Relaxed structures from a DFT study of the gas-phase oxidative addition WCp2 + PH3 → WH(PH2)Cp2

They can include metastable forms and fragments. Learned potentials proposed many of the starting structures.

A free molecule (10 C, 13 H, 1 P and 1 W atoms, singlet), relaxed in ωB97X-D3(BJ):
25
pbc="F F F"
W 0.024 0.174 -0.048
C -2.113 -0.476 -0.079
H -2.415 -1.504 -0.262
C -1.955 0.539 -1.084
H -2.105 0.428 -2.155
C -1.676 1.759 -0.395
H -1.493 2.727 -0.859
C -1.647 1.496 0.991
H -1.415 2.227 1.761
C -1.889 0.111 1.215
H -1.987 -0.374 2.183
C 2.133 -0.85 0.147
H 2.933 -0.478 0.779
C 1.939 -0.51 -1.211
H 2.555 0.179 -1.785
C 0.78 -1.191 -1.69
H 0.403 -1.173 -2.71
C 0.278 -1.975 -0.597
H -0.552 -2.675 -0.651
C 1.099 -1.742 0.56
H 1.019 -2.223 1.532
H 0.638 1.481 -0.941
P 1.218 1.58 1.674
H 1.762 0.614 2.566
H 2.466 1.855 1.058
